We ran MACE-MPA-0 (machine-learned potential) on ordered In0.5Ga0.5As (Cm, monoclinic) (+1.5% biaxial strain parallel to (001)) and found that its strain energy Es is 3.160 meV/atom and its half-trace of the in-plane stress tensor (compression negative) is 1.244 GPa.
When antiperovskite SnCa3O (Pm-3m, cubic) (+1.5% biaxial strain parallel to (110)) is calculated with PET-OMat-S+D3(BJ) (machine-learned potential), the strain energy Es is 4.266 meV/atom and the half-trace of the in-plane stress tensor (compression negative) is 2.033 GPa.
When MoSi2-type AlAu2 ([110] axis strained uniaxially by -0.8%) is calculated with EAM (force field), the strain energy Es is 0.272 meV/atom and the longitudinal stress in uniaxial tension (+) or compression (−) is -0.602 GPa.
We ran PBEsol on In2LaCsI6 (R3, rhombohedral) (+1.6% biaxial strain parallel to (0001)) and found that its strain energy Es is 0.987 meV/atom and its half-trace of the in-plane stress tensor (compression negative) is 0.203 GPa.
We ran r2SCAN on TiNH (F-43m) (+4.5% shear strain between [001] and [110]) and found that its strain energy Es is 0.782 meV/atom and its shear component of the stress tensor is 1.659 GPa.
When wurtzite AlP (P63mc) (+2% biaxial strain in the (0001) plane) is calculated with LDA, the strain energy Es is 9.473 meV/atom and the half-trace of the in-plane stress tensor (compression negative) is 3.702 GPa.
We ran HSE06 on CuAu3 (Pm-3m, cubic) ((110) biaxial strain, ε∥ = +2%, ε⊥ = 0) and found that its strain energy Es is 11.16 meV/atom and its half-trace of the in-plane stress tensor (compression negative) is 5.326 GPa.
When cooperite (platinum(II) sulfide) ([100] axis strained uniaxially by -1%) is calculated with PBEsol0+SOC, the strain energy Es is 0.969 meV/atom and the longitudinal stress in uniaxial tension (+) or compression (−) is -1.725 GPa.
We ran LDA on ordered Sc0.75In0.25N (P4/mmm, tetragonal) ([001] axis strained uniaxially by +1%) and found that its strain energy Es is 1.077 meV/atom and its longitudinal stress in uniaxial tension (+) or compression (−) is 3.080 GPa.
When Ta2O5 (tantalum pentoxide) (Cmmm, orthorhombic) (-1% biaxial strain parallel to (001)) is calculated with LDA, the strain energy Es is 5.468 meV/atom and the half-trace of the in-plane stress tensor (compression negative) is -6.660 GPa.
When Nb4C2SeSTe2 (Cm, monoclinic) (+1% biaxial strain parallel to (100)) is calculated with rVV10, the strain energy Es is 2.851 meV/atom and the half-trace of the in-plane stress tensor (compression negative) is 2.442 GPa.
We ran r2SCAN on TlAsF6 (thallium hexafluoroarsenate) (R-3, rhombohedral) (-3% biaxial strain parallel to (11-20)) and found that its strain energy Es is 4.294 meV/atom and its half-trace of the in-plane stress tensor (compression negative) is -1.659 GPa.
We ran r2SCAN on La4S2TeSeH4 (C2/m, monoclinic) (-1.5% biaxial strain parallel to (010)) and found that its strain energy Es is 4.423 meV/atom and its half-trace of the in-plane stress tensor (compression negative) is -2.446 GPa.
We ran r2SCAN on YScO4 (Cm) (+2% biaxial strain in the (010) plane) and found that its strain energy Es is 6.773 meV/atom and its half-trace of the in-plane stress tensor (compression negative) is 4.705 GPa.
We ran GFN1-xTB (tight binding) on Al2GaP3 (I-4m2, tetragonal) (+1% biaxial strain parallel to (001)) and found that its strain energy Es is 1.358 meV/atom and its half-trace of the in-plane stress tensor (compression negative) is 0.992 GPa.
When Na2KP (Pmmn, orthorhombic) ((001) biaxial strain, ε∥ = +1.5%, ε⊥ = 0) is calculated with PET-OMAD-S (machine-learned potential), the strain energy Es is 1.699 meV/atom and the half-trace of the in-plane stress tensor (compression negative) is 0.623 GPa.
We ran PBEsol on Pb2CsF5 (I4/mmm, tetragonal) ([100] axis strained uniaxially by +1.6%) and found that its strain energy Es is 1.137 meV/atom and its longitudinal stress in uniaxial tension (+) or compression (−) is 1.181 GPa.
We ran r²SCAN+D3(BJ)-ATM on SnCdCuAgSeS3 (P1, triclinic) (+3% biaxial strain parallel to (010)) and found that its strain energy Es is 8.897 meV/atom and its half-trace of the in-plane stress tensor (compression negative) is 2.032 GPa.
We ran PBEsol on Mg2CdZnO4 (P-4m2) (+3% biaxial strain in the (001) plane) and found that its strain energy Es is 4.720 meV/atom and its half-trace of the in-plane stress tensor (compression negative) is 1.901 GPa.
We ran r²SCAN+SOC on Cu2HgSnS4 (I-42m) (+1.5% biaxial strain in the (001) plane, other dimensions held) and found that its strain energy Es is 4.453 meV/atom and its half-trace of the in-plane stress tensor (compression negative) is 2.160 GPa.
When AuAg3Se2 (R32, rhombohedral) ([11-20] axis strained uniaxially by +1%) is calculated with PET-MAD-S 1.6 (machine-learned potential), the strain energy Es is 1.829 meV/atom and the longitudinal stress in uniaxial tension (+) or compression (−) is -0.020 GPa.
When AgNaF2 (P21/m, monoclinic) (+2% strain along [100], no Poisson relaxation) is calculated with CHGNet 0.3.0 (machine-learned potential), the strain energy Es is 1.039 meV/atom and the longitudinal stress in uniaxial tension (+) or compression (−) is 1.181 GPa.
We ran SevenNet-l3i5+D3(BJ) (machine-learned potential) on AlInPSb (Pmm2, orthorhombic) (-1% biaxial strain parallel to (001)) and found that its strain energy Es is 1.369 meV/atom and its half-trace of the in-plane stress tensor (compression negative) is -0.815 GPa.
When Pb3Sn3S2Se4 (C2, monoclinic) ((010) biaxial strain, ε∥ = +1%, ε⊥ = 0) is calculated with r²SCAN+SOC, the strain energy Es is 1.833 meV/atom and the half-trace of the in-plane stress tensor (compression negative) is 1.026 GPa.